Simulation summary

[DD-PBE0 on HSE06 geometries] wurtzite GaN (P63mc), Li on Ga's site next to Sc on Ga's site, charge 0, spin 1, about Cs symmetry, nucleus: Li with 4 N at 1.93 to 2.22 Å, part of the defect, 2.22 Å from the atom with the most spin: contact hyperfine coupling to the lithium-7 nucleus = -6.06 MHz, ⁷Li dipolar hyperfine coupling T (A∥ = a_iso + 2T) = -1.44 MHz, quadrupole coupling constant χ(⁷Li) = 0.34 MHz, N↑ − N↓ in the atom's Voronoi cell = 0.057 electrons
[PBEsol on HSE06 geometries] quartz (silica) (P3₂21), lithium–carbon defect pair (Liᵢ–C_Si), charge 0, spin 1/2, about C1 symmetry, nucleus: Li with 4 O at 1.70 to 2.26 Å, part of the defect, 2.87 Å from the atom with the most spin: contact hyperfine coupling to the lithium-7 nucleus = 8.71 MHz, ⁷Li dipolar hyperfine coupling T (A∥ = a_iso + 2T) = 1.06 MHz, quadrupole coupling constant χ(⁷Li) = 0.28 MHz, N↑ − N↓ in the atom's Voronoi cell = 0.012 electrons
[r²SCAN on HSE06 geometries] magnesium oxide (MgO), sodium–lithium defect pair (Na_Mg–Li_Mg), charge 0, spin 1, about C2v symmetry, nucleus: Li with 4 O at 1.96 to 2.11 Å, part of the defect, 2.4 Å from the atom with the most spin (remark: HSE06, which gave the structure, may spread the hole too far): contact hyperfine coupling to the lithium-7 nucleus = -3.76 MHz, ⁷Li dipolar hyperfine coupling T (A∥ = a_iso + 2T) = -0.43 MHz, quadrupole coupling constant χ(⁷Li) = -0.10 MHz, N↑ − N↓ in the atom's Voronoi cell = -0.002 electrons
[DD-PBE0 on HSE06 geometries] aluminum nitride (AlN), oxygen–lithium defect pair (O_N–Li_Al), charge +1, spin 1, about Cs symmetry, nucleus: Li with 1 O at 1.94 Å and 3 N at 1.98 to 2.17 Å, part of the defect, 2.17 Å from the atom with the most spin: contact hyperfine coupling to the lithium-7 nucleus = -1.33 MHz, ⁷Li dipolar hyperfine coupling T (A∥ = a_iso + 2T) = -1.71 MHz, quadrupole coupling constant χ(⁷Li) = 0.22 MHz, N↑ − N↓ in the atom's Voronoi cell = 0.079 electrons
[DD-PBE0 on HSE06 geometries] baddeleyite-type hafnia, lithium–nitrogen defect pair (Liᵢ–N_O), charge -1, spin 1/2, on the O site with 4 Hf at a mean 2.20 Å, about C1 symmetry, nucleus: Li with 3 O at 1.81 to 2.03 Å, 1 N at 2.04 Å and 6 Hf at 2.51 to 2.81 Å, part of the defect, 2.8 Å from the atom with the most spin (remark: this charge is never the stable one): contact hyperfine coupling to the lithium-7 nucleus = 43.3 MHz, ⁷Li dipolar hyperfine coupling T (A∥ = a_iso + 2T) = 3.37 MHz, quadrupole coupling constant χ(⁷Li) = -0.12 MHz, N↑ − N↓ in the atom's Voronoi cell = 0.157 electrons
[HSE] beta-gallium(III) oxide, lithium–fluorine defect pair (Li_Ga–F_O), charge 0, spin 1/2, on the Ga site with 4 O at a mean 1.84 Å and the O site with 3 Ga at a mean 1.91 Å, about C1 symmetry, nucleus: Li with 3 O at 1.82 to 1.95 Å and 1 F at 1.93 Å, part of the defect, 1.95 Å from the atom with the most spin: contact hyperfine coupling to the lithium-7 nucleus = -2.91 MHz, ⁷Li dipolar hyperfine coupling T (A∥ = a_iso + 2T) = 2.88 MHz, quadrupole coupling constant χ(⁷Li) = 0.18 MHz, N↑ − N↓ in the atom's Voronoi cell = -0.003 electrons, PAW-sphere p spin population of the atom = -0.001 electrons
[r²SCAN on HSE06 geometries] wurtzite ZnO (P63mc), Cu on Zn's site next to Li on Zn's site, charge -1, spin 1/2, about Cs symmetry, nucleus: Li with 4 O at 1.96 to 2.03 Å, part of the defect, 3.12 Å from the atom with the most spin: contact hyperfine coupling to the lithium-7 nucleus = -0.04 MHz, ⁷Li dipolar hyperfine coupling T (A∥ = a_iso + 2T) = 1.03 MHz, quadrupole coupling constant χ(⁷Li) = -0.04 MHz, N↑ − N↓ in the atom's Voronoi cell = 0.002 electrons